Simulation summary

monoclinic Ti₂SnPtSe₈ in C2/m, monoclinic, freestanding sheet, 1 layer by HSE06+D3 -> electron affinity 5.1 eV
KIrF6, (11-20) film, about 8 Å thick (on the ordered crystal's own axes), with Br for the outermost F by optPBE-vdW -> electron affinity 5.8 eV
monoclinic TlGeF₂Br in P2₁/m, monoclinic, freestanding sheet, 1 layer by LDA (remark: doubtful: the cell may not be fully relaxed) -> electron affinity 3.2 eV
ZrSn2PtSe8 in C2, sheet, 1 layer by LDA -> electron affinity 5.4 eV
AgBSe2, neutral Ag-on-Se antisite (3-fold site) in a sheet, 32-atom cell by HSE06 (remark: doubtful) -> electron affinity 3.8 eV
Al₂BP₃, (100) thin film, about 7 Å thick (on the ordered crystal's own axes), with N for the outermost P by TASK -> electron affinity 3.5 eV
trigonal CaTlSbCl₆(112̄0) slab in P312, trigonal, 3.5 Å film by mBEEF -> electron affinity 4.4 eV
tetragonal Cs₂PdH₄(100) slab in P4₂/mnm, tetragonal, 9.2 Å film by r2SCAN -> electron affinity 1.2 eV
antiferroelectric potassium cyanide(001) slab, 10.5 Å film by r2SCAN+rVV10 -> electron affinity 1.5 eV
tetragonal Ti₂GeO₆(001) slab in P4₂/mnm, tetragonal, 8.8 Å film by HISS -> electron affinity 4.1 eV
AcTlI, neutral vacancy on the I sublattice in a sheet, 24-atom cell by r2SCAN (remark: doubtful) -> electron affinity 3.5 eV
orthorhombic potassium sulfhydrate (KHS) in Cmcm, orthorhombic, (100) surface plane, 9.3 Å film by PBEsol -> electron affinity 1.4 eV